DFT results

With r2SCAN, we obtain for Zn2NaK3Ge2 (Pm) a VB1–VB2 splitting of 0.71 eV. Calculations on rhombohedral Y2Fe17N3 (R-3m) with r2SCAN yield an average volume per atom of 12.5 A^3/atom. Calculations on MnCrTi3(PO4)6 (P1) with r²SCAN+U shifted to the HSE06 gap yield a theoretical E_onset − E_g of 0.00 eV, a lowest photon energy with direct absorption coefficient α_dir ≥ 10 μm⁻¹ of 2.53 eV, a linear absorption coefficient (direct transitions, 589 nm) of 7.9 per μm and a photovoltaic efficiency limit of a 0.5 μm film from direct optical transitions of 28.4 %. Calculations on AlZn3Ca (I4mm) with r2SCAN yield an electronic density of states at the Fermi level N(E_F) of 0.39 per eV per atom.